DFT results

Formula, Space group, System, Method, Remark, Migration volume (positive if pressure raises the barrier) [Å³], Slope of the migration barrier with tensile biaxial strain in the (001) plane (minimum over orientations) [meV/%], Slope of the migration barrier with tensile biaxial strain in the (001) plane (maximum over orientations) [meV/%], Slope of the migration barrier with tensile strain under uniaxial stress along [110] (minimum over orientations) [meV/%], Slope of the migration barrier with tensile strain under uniaxial stress along [110] (maximum over orientations) [meV/%]
3C-carborundum, "F-43m, No. 216", "interstitial Ge (Ge_{i}) diffusion, path: the lowest for long-range travel, charge 0", DD-r²SCAN, a rival form or path lies close; not checked against measurements, -4.8, 73, 137, -96, 176
diamond cubic elemental silicon, -, "Va_{Si}-mediated B_{Si} diffusion, path: the lowest for long-range travel, charge 0", r²SCAN, a rival form or path lies close; this method missed its lab check, -9.2, 64, 80, -73, 133